Q: What does LAK on r2SCAN geometries give for an O atom (bonded to 2 Ga and 1 Zn; 3.95 Å from the defect) at an O vacancy (charge +2; the missing O was bonded to 3 Ga; nearest metals Ga at 1.9 Å, Ga at 2.2 Å, Ga at 2.3 Å, Ga at 3.0 Å and Ga at 3.5 Å) in amorphous Ga-Zn-O with Ga:Zn = 5:1 (remark: such values missed their lab check; a learned potential made the glass)?
A: The quadrupole coupling C_Q of ¹⁷O is 4.62 MHz.

Q: What does r2SCAN give for an O atom (bonded to 4 In; 3.55 Å from the defect) at an O vacancy holding one H (charge +1; as H on metal; the missing O was bonded to 1 In and 2 Ga; nearest metals In at 1.6 Å, Ga at 1.9 Å, Ga at 3.2 Å, In at 3.2 Å and Ga at 3.3 Å) in amorphous In-Ga-O with In:Ga = 2:1 (remark: such values missed their lab check; a learned potential made the glass; includes a lasting rearrangement of the glass)?
A: The quadrupole coupling C_Q of ¹⁷O is 1.11 MHz and the field-gradient asymmetry η is 0.53.

Task: estimate the LAK on r2SCAN geometries result for an O atom (bonded to 3 In and 1 Zn; 2.87 Å from the defect) at an O vacancy (charge 0; the missing O was bonded to 4 In; nearest metals In at 2.0 Å, In at 2.0 Å, In at 2.5 Å, In at 2.6 Å and In at 3.3 Å) in amorphous In-Zn-O with In:Zn = 2:1 (remark: such values missed their lab check; a learned potential made the glass; it may ionize in a larger cell; includes a lasting rearrangement of the glass).
Answer: quadrupole coupling C_Q of ¹⁷O 2.70 MHz

Q: What does r2SCAN give for an O atom (bonded to 3 Ga; 3.53 Å from the defect) at interstitial H (charge -1; as H on metal; nearest metals Ga at 1.6 Å, Ga at 2.8 Å, Ga at 2.9 Å, Ga at 3.0 Å and Ga at 3.2 Å) in Ga2O3 in the amorphous state (remark: such values missed their lab check; a learned potential made the glass; usually not the lowest form at this charge)?
A: The quadrupole coupling C_Q of ¹⁷O is 6.49 MHz and the field-gradient asymmetry η is 0.47.

Task: estimate the r2SCAN result for an O atom (bonded to 1 Ga and 2 Zn; 3.90 Å from the defect) at interstitial H (charge -1; as H on metal; nearest metals Ga at 1.6 Å, Zn at 1.8 Å, Ga at 3.0 Å, Ga at 3.1 Å and Ga at 3.2 Å) in amorphous Ga-Zn oxide (Ga:Zn = 2:1) (remark: such values missed their lab check; a learned potential made the glass; usually not the lowest form at this charge; includes a lasting rearrangement of the glass).
Answer: quadrupole coupling C_Q of ¹⁷O 3.79 MHz and field-gradient asymmetry η 0.13

Q: What does r2SCAN give for an O atom (bonded to 2 In and 1 Ga at 1.98 to 2.14 Å) in amorphous In-Ga-Zn oxide (In:Ga:Zn = 3:1:1) (defect-free, quenched sample 5) (remark: such values missed their lab check; a learned potential made the glass)?
A: The quadrupole coupling C_Q of ¹⁷O is 5.55 MHz and the field-gradient asymmetry η is 0.57.

Q: What does LAK on r2SCAN geometries give for an O atom (bonded to 1 In and 3 Zn; 3.47 Å from the defect) (the higher in coupling of 2 such) at an O vacancy with one H 4.2 Å away (charge -1; as H on metal; the missing O was bonded to 2 In and 2 Zn; the metals nearest to the vacant site are In at 1.6 Å, Zn at 2.0 Å, Zn at 2.5 Å, In at 3.1 Å and Zn at 3.3 Å) in amorphous In-Zn-O with In:Zn = 1:2 (remark: such values missed their lab check; a learned potential made the glass; it may ionize in a larger cell; metals trap two of the electrons, and in HSE06 such forms are almost never as stable as charge +1)?
A: The quadrupole coupling C_Q of ¹⁷O is -1.73 MHz.

Q: What does r2SCAN give for an O atom (neighbours Ga at 1.83 Å (which has 4 O), Ga at 1.87 Å (4 O), Ga at 2.18 Å (6 O); 2.01 Å from the defect) at an O vacancy (charge +2; the missing O was bonded to 2 Ga and 1 Zn; nearest metals Zn at 1.6 Å, Ga at 2.2 Å, Ga at 2.6 Å, Zn at 3.2 Å and Ga at 3.3 Å) in amorphous Ga-Zn-O with Ga:Zn = 1:1 (remark: such values missed their lab check; a learned potential made the glass; includes a lasting rearrangement of the glass)?
A: The quadrupole coupling C_Q of ¹⁷O is 4.85 MHz and the field-gradient asymmetry η is 0.76.

Q: What does LAK on r2SCAN geometries give for an O atom (neighbours Ga at 1.88 Å (which has 4 O), In at 2.13 Å (5 O), In at 2.17 Å (6 O); 2.78 Å from the defect) at an O vacancy (charge +2; the missing O was bonded to 2 In, 1 Ga and 1 Zn; nearest metals In at 2.0 Å, Zn at 2.0 Å, In at 2.4 Å, Ga at 2.6 Å and Ga at 3.6 Å) in amorphous phase of In-Ga-Zn-O with 2:3:1 cation stoichiometry (remark: such values missed their lab check; a learned potential made the glass)?
A: The quadrupole coupling C_Q of ¹⁷O is 4.13 MHz and the field-gradient asymmetry η is 0.08.

Q: What does LAK on r2SCAN geometries give for an O atom (bonded to 1 Ga and 2 Zn; 2.08 Å from the defect) at an O vacancy (charge 0; the missing O was bonded to 3 Ga; nearest metals Ga at 2.2 Å, Ga at 2.3 Å, Ga at 2.3 Å, Zn at 2.8 Å and Ga at 3.1 Å) in amorphous phase of In-Ga-Zn-O with 1:4:1 cation stoichiometry (remark: such values missed their lab check; a learned potential made the glass; includes a lasting rearrangement of the glass)?
A: The quadrupole coupling C_Q of ¹⁷O is 5.01 MHz.

Q: What does r2SCAN give for an O atom (bonded to 2 Ga; 2.85 Å from the defect) at interstitial H (charge -1; as H on metal; nearest metals Ga at 1.5 Å, In at 2.7 Å, Ga at 2.8 Å, Ga at 3.5 Å and Ga at 3.6 Å) in amorphous In-Ga oxide (In:Ga = 1:2) (remark: such values missed their lab check; a learned potential made the glass; usually not the lowest form at this charge; includes a lasting rearrangement of the glass; the sign means little, as η is near 1)?
A: The quadrupole coupling C_Q of ¹⁷O is 4.96 MHz and the field-gradient asymmetry η is 0.90.

Task: estimate the HSE06 on r2SCAN geometries result for an O atom (bonded to 1 In and 2 Ga; 3.22 Å from the defect) at an O vacancy holding two H (charge +2; as one H on metal and a hydroxyl; the missing O was bonded to 1 In and 2 Ga; nearest metals Ga at 1.8 Å, Ga at 1.9 Å, In at 2.5 Å, Ga at 3.2 Å and Ga at 3.6 Å) in amorphous In-Ga-O with In:Ga = 1:5 (remark: such values missed their lab check; a learned potential made the glass).
Answer: quadrupole coupling C_Q of ¹⁷O 5.17 MHz

Task: estimate the LAK on r2SCAN geometries result for an O atom (bonded to 1 In and 2 Ga; to 1 In and 3 Ga without the defect; 1.51 Å from the defect) at an O vacancy (charge +2; the missing O was bonded to 1 In and 2 Ga; nearest metals Ga at 1.8 Å, Ga at 2.3 Å, In at 2.5 Å, In at 3.1 Å and In at 3.4 Å) in amorphous In-Ga-O with In:Ga = 1:1 (remark: such values missed their lab check; a learned potential made the glass).
Answer: quadrupole coupling C_Q of ¹⁷O 3.73 MHz

Q: What does HSE06 on r2SCAN geometries give for an O atom (bonded to 1 Ga and 2 Zn at 1.85 to 1.94 Å) in amorphous Ga-Zn-O with Ga:Zn = 1:2 (quenched sample no. 7, free of defects) (remark: such values missed their lab check; a learned potential made the glass)?
A: The quadrupole coupling C_Q of ¹⁷O is 5.45 MHz.

Task: estimate the HSE06 on r2SCAN geometries result for an O atom (bonded to 2 In and 2 Zn; 2.97 Å from the defect) at interstitial H (charge +1; as a hydroxyl; nearest metals In at 2.5 Å, In at 2.6 Å, Zn at 2.6 Å, In at 2.7 Å and Zn at 2.7 Å) in amorphous phase of In-Ga-Zn-O with 5:1:3 cation stoichiometry (remark: such values missed their lab check; a learned potential made the glass).
Answer: quadrupole coupling C_Q of ¹⁷O 2.91 MHz

Q: What does r2SCAN give for an O atom (bonded to 2 In and 1 Ga; to 3 In and 1 Ga without the defect; 1.75 Å from the defect) at an O vacancy (charge +2; the missing O was bonded to 3 In; nearest metals In at 2.1 Å, In at 2.2 Å, In at 2.4 Å, Ga at 3.2 Å and In at 3.3 Å) in InGaZnO4 in the amorphous state (remark: such values missed their lab check; a learned potential made the glass; the sign means little, as η is near 1)?
A: The quadrupole coupling C_Q of ¹⁷O is -2.74 MHz and the field-gradient asymmetry η is 0.97.

Task: estimate the HSE06 on r2SCAN geometries result for an O atom (bonded to 3 In; 3.37 Å from the defect) at an O vacancy (charge 0; the missing O was bonded to 4 In; nearest metals In at 1.9 Å, In at 2.2 Å, In at 2.3 Å, In at 2.7 Å and In at 3.9 Å) in amorphous phase of In-Ga-Zn-O with 4:1:1 cation stoichiometry (remark: such values missed their lab check; a learned potential made the glass).
Answer: quadrupole coupling C_Q of ¹⁷O 4.68 MHz

Task: estimate the HSE06 on r2SCAN geometries result for an O atom (bonded to 3 Ga at 1.87 to 1.93 Å) in amorphous phase of In-Ga-Zn-O with 3:2:1 cation stoichiometry (quenched sample no. 6, free of defects) (remark: such values missed their lab check; a learned potential made the glass).
Answer: quadrupole coupling C_Q of ¹⁷O 5.81 MHz

Task: estimate the r2SCAN result for an O atom (bonded to 1 In, 1 Ga and 1 Zn; 3.98 Å from the defect) at interstitial H (charge -1; as H on metal; nearest metals Zn at 1.6 Å, Ga at 1.9 Å, Ga at 2.7 Å, Zn at 2.7 Å and Zn at 3.6 Å) in amorphous phase of In-Ga-Zn-O with 1:3:2 cation stoichiometry (remark: such values missed their lab check; a learned potential made the glass; usually not the lowest form at this charge).
Answer: quadrupole coupling C_Q of ¹⁷O 4.97 MHz and field-gradient asymmetry η 0.62

Q: What does LAK on r2SCAN geometries give for an O atom (bonded to 2 In and 1 Zn; 2.70 Å from the defect) at interstitial H (charge +1; as a hydroxyl; nearest metals Zn at 2.4 Å, In at 2.6 Å, In at 2.7 Å, In at 3.0 Å and In at 3.1 Å) in amorphous In-Zn oxide (In:Zn = 5:1) (remark: such values missed their lab check; a learned potential made the glass)?
A: The quadrupole coupling C_Q of ¹⁷O is 4.25 MHz.

Task: estimate the LAK on r2SCAN geometries result for an O atom (bonded to 2 In and 2 Zn; 3.15 Å from the defect) at an O vacancy (charge +2; the missing O was bonded to 3 In; nearest metals In at 2.3 Å, In at 2.4 Å, In at 2.5 Å, Zn at 3.2 Å and In at 3.4 Å) in amorphous phase of In-Ga-Zn-O with 2:1:2 cation stoichiometry (remark: such values missed their lab check; a learned potential made the glass; includes a lasting rearrangement of the glass).
Answer: quadrupole coupling C_Q of ¹⁷O 2.10 MHz

Q: What does r2SCAN give for an O atom (bonded to 1 In and 3 Zn at 1.93 to 2.32 Å) in amorphous In-Zn-O with In:Zn = 1:5 (quenched sample no. 6, free of defects) (remark: such values missed their lab check; a learned potential made the glass)?
A: The quadrupole coupling C_Q of ¹⁷O is 2.00 MHz and the field-gradient asymmetry η is 0.36.

Q: What does HSE06 on r2SCAN geometries give for an O atom (bonded to 1 In and 3 Zn; 3.24 Å from the defect) at an O vacancy holding two H (charge 0; as two H on metals; the missing O was bonded to 1 In and 2 Zn; nearest metals Zn at 1.9 Å, In at 2.1 Å, Zn at 2.1 Å, Zn at 2.8 Å and Zn at 3.0 Å) in amorphous phase of In-Ga-Zn-O with 5:1:6 cation stoichiometry (remark: such values missed their lab check; a learned potential made the glass; includes a lasting rearrangement of the glass; the sign means little, as η is near 1)?
A: The quadrupole coupling C_Q of ¹⁷O is -1.51 MHz.

Q: What does HSE06 on r2SCAN geometries give for an O atom (bonded to 1 In and 3 Zn; 2.92 Å from the defect) at interstitial H (charge -1; as H on metal; nearest metals Zn at 1.7 Å, Zn at 1.8 Å, Zn at 2.8 Å, Zn at 3.1 Å and In at 3.5 Å) in amorphous In-Zn-O with In:Zn = 1:1 (remark: such values missed their lab check; a learned potential made the glass; usually not the lowest form at this charge; the sign means little, as η is near 1)?
A: The quadrupole coupling C_Q of ¹⁷O is -2.83 MHz.

Task: estimate the HSE06 on r2SCAN geometries result for an O atom (bonded to 2 In and 2 Ga at 1.88 to 2.29 Å) in amorphous In-Ga oxide (In:Ga = 3:1) (defect-free, quenched sample 6) (remark: such values missed their lab check; a learned potential made the glass; the sign means little, as η is near 1).
Answer: quadrupole coupling C_Q of ¹⁷O -2.76 MHz

Task: estimate the r2SCAN result for an O atom (bonded to 4 Zn at 2.00 to 2.15 Å) in amorphous In-Zn-O with In:Zn = 1:3 (quenched sample no. 7, free of defects) (remark: such values missed their lab check; a learned potential made the glass).
Answer: quadrupole coupling C_Q of ¹⁷O -1.91 MHz and field-gradient asymmetry η 0.69

Task: estimate the r2SCAN result for an O atom (bonded to 4 In at 2.07 to 2.34 Å) in amorphous In-Ga-Zn oxide (In:Ga:Zn = 10:1:1) (defect-free, quenched sample 7) (remark: such values missed their lab check; a learned potential made the glass).
Answer: quadrupole coupling C_Q of ¹⁷O -2.81 MHz and field-gradient asymmetry η 0.73

Q: What does HSE06 on r2SCAN geometries give for an O atom (neighbours Ga at 1.84 Å (which has 4 O), Zn at 1.98 Å (4 O), Zn at 2.06 Å (4 O), Zn at 2.09 Å (4 O); 3.83 Å from the defect) at interstitial H (charge -1; as H on metal; nearest metals Zn at 1.6 Å, Zn at 1.7 Å, Ga at 3.3 Å, Zn at 3.4 Å and Zn at 3.5 Å) in amorphous Ga-Zn-O with Ga:Zn = 1:5 (remark: such values missed their lab check; a learned potential made the glass; usually not the lowest form at this charge; includes a lasting rearrangement of the glass)?
A: The quadrupole coupling C_Q of ¹⁷O is -2.97 MHz and the field-gradient asymmetry η is 0.56.